[PBEsol+D3(BJ)] InAlPAs (R3m), silicon on the indium site (Si(In)), 1 out of 7 (remark: doubtful: it includes the strain energy of another functional's geometry): ΔE_sub = 0.6 eV